Computed values

HSE run on MoNbS2Se2 (P-1), neutral Nb vacancy (V(Nb)), 24-atom cell, chemical potentials of the pure elements (remark: doubtful: it includes the strain energy of another functional's geometry) finished: formation energy = 5.87 eV
HSEsol run on Ni2AuCu intermetallic (P4mm), (110)-oriented surface, 7.7 Å thin film finished: density of states within about 0.2 eV of the Fermi level = 0.218 states/eV per atom, spin polarisation near the Fermi level = -9.51 %, largest spin moment on one atom = 1.002 μB
GGA-PBEsol run on Nb5Mo intermetallic (Cmmm) finished: volume = 17.0 Å³/atom
HSE run on FeCo2NiB4 (Pm), C substituting for B (site 3 of 4), 1 in 16 finished: substitution energy = 2.44 eV
MACE-MPA-0 (machine-learned potential) run on Ca8Pd5AuZn2 intermetallic (Fmm2) finished: volume = 24.9 Å³/atom
r²SCAN run on Ag2F5 (C2/c), (100) surface, 13.5 Å film finished: surface energy = 0.33 J/m2
r²SCAN+rVV10 run on hafnium zirconium titanium nitride HfZrTi2N4 (P4mm) finished: calculated band gap = 0.00 eV
optPBE-vdW run on bismuth(III) fluoride (BiF3) (Cmcm), (110)-oriented surface, 13.7 Å thin film finished: ionization energy = 7.71 eV
EAM (force field) run on FePt2Au intermetallic (R-3m) finished: lowest optical phonon at the zone centre (negative if imaginary) = 43.89 cm⁻¹
mBEEF run on barium palladium selenide Ba2PdSe (R-3m), (11-20)-oriented surface, 9.1 Å thin film finished: ionization energy = 3.44 eV
GAM run on zirconium monogermanide (ZrGe) (Cmcm), (010)-oriented surface, 10.1 Å thin film finished: density of states within about 0.2 eV of the Fermi level = 0.670 states/eV per atom
r²SCAN+D3(BJ)-ATM run on gamma-YPS (P2_1/c), Sb-for-Si substitution (Sb(Si)), 1 of 8 replaced finished: net spin moment of the cell = 1 μB, largest spin moment on one atom = 0.246 μB
GGA-PBEsol run on GaInAsSb (P-4m2), P-for-As substitution (P(As)) (next to 4 Ga), 1 of 8 replaced finished: calculated gap between filled and empty levels = 0.000 eV
GW (G0W0@HSE06) run on Ba2CdH6 (I4/mmm), neutral Cd-on-Ba antisite, 36-atom cell finished: calculated widest gap near the Fermi level = 2.543 eV, calculated gap between filled and empty levels = 2.543 eV
r²SCAN+rVV10 run on V2MnBaK2O8 (P-3m1), neutral Mn-on-vanadium antisite (Mn(V)), 28-atom simulation cell finished: net spin moment of the cell = 12 μB, largest spin moment on one atom = 4.366 μB
r²SCAN+D3(BJ) run on Ga8P3As5 (Cm), neutral P vacancy (V(P)) (site 1 of 3), 32-atom cell, chemical potentials of the pure elements (remark: doubtful: it includes the strain energy of another functional's geometry) finished: formation energy = 3.55 eV